With r2SCAN+rVV10, we obtain for a surface O atom (bonded to Si, and to Si of the adsorbate; 0.4 Å below the adsorbate-free surface's top heavy atom; one of 2 alike) beside the adsorbed product of the step O-H* + O-SiPh(OMe)2* → (O)2SiPh(OMe)* + MeOH (earlier: SiPh(OMe)3 binds at O-H and loses OMe as MeOH) on am-SiO2 with a surface OH concentration of 4.1 per nm² (surface coverage 0.69 nm⁻²) (remark: one small patch, and a learned potential made the glass; the surface is metastable, as it has a lower form; the product may have lower forms) a length of the O–Si bond of 1.62 angstrom and a length of the O-Si bond to the adsorbed species of 1.63 angstrom.